Compound & Space group & Theory & Result \\
\hline
Sc3HfP4 & Cmmm & r2SCAN & resistivity times mean free path along worst axis 21.7 ×10⁻¹⁶ Ω m² \\
HfLa$_{3}$As$_{4}$ & #65 & r²SCAN+rVV10 & resistivity times mean free path along worst axis 28.5 ×10⁻¹⁶ Ω m² \\
BaMg4Sn3 & P4/mmm & r2SCAN & resistivity times mean free path along worst axis 167 ×10⁻¹⁶ Ω m² \\
Y3MnFe8 & R3m & r2SCAN & resistivity times mean free path along worst axis 20.4 ×10⁻¹⁶ Ω m²; spin polarisation of current 58 % \\
Cu$_{2}$O$_{2}$F & #139 & r2SCAN & resistivity times mean free path along worst axis 38.4 ×10⁻¹⁶ Ω m² \\
TaNb4Mn5 & P4/mmm & r2SCAN & resistivity times mean free path along worst axis 16.1 ×10⁻¹⁶ Ω m² \\
SnZn$_{4}$Sr$_{2}$Ge$_{3}$ & #115 & r2SCAN & resistivity times mean free path along worst axis 210 ×10⁻¹⁶ Ω m² \\
VCoSi & P21/m & r2SCAN & resistivity times mean free path along worst axis 129 ×10⁻¹⁶ Ω m² \\
Hf$_{3}$GeP$_{2}$ & #71 & r2SCAN & resistivity times mean free path along worst axis 16.8 ×10⁻¹⁶ Ω m² \\
Sr$_{7}$Sb$_{3}$O$_{2}$ & #139 & r²SCAN+rVV10 & resistivity times mean free path along worst axis 164 ×10⁻¹⁶ Ω m² \\
GaFe$_{5}$P & #123 & r2SCAN & resistivity times mean free path along worst axis 31.8 ×10⁻¹⁶ Ω m² \\
Ag$_{3}$P$_{2}$S$_{8}$ & #164 & r²SCAN+rVV10 & resistivity times mean free path along worst axis 247 ×10⁻¹⁶ Ω m²; spin polarisation of current 3 % \\
Sn$_{3}$CoLa & #107 & r2SCAN & resistivity times mean free path along worst axis 27.7 ×10⁻¹⁶ Ω m² \\
HfZr2Ni3PdAs4 & Pm & r2SCAN & resistivity times mean free path along worst axis 204 ×10⁻¹⁶ Ω m² \\
MgAg4Zn5 & P4/mmm & r2SCAN & resistivity times mean free path along worst axis 11.4 ×10⁻¹⁶ Ω m² \\
LiSmEu2O4 & Pnma & r2SCAN & resistivity times mean free path along worst axis 642 ×10⁻¹⁶ Ω m²; spin polarisation of current 39 % \\